Compound; Symmetry; Case; Functional; E(ε) − E(0) [meV atom⁻¹]; Average of the two in-plane principal stresses (tension taken as positive) [GPa]
Ge3C; P3m1; +2.4% biaxial strain in the (10-10) plane, other dimensions held; PET-OMAD-S (machine-learned potential); 13.44; 5.013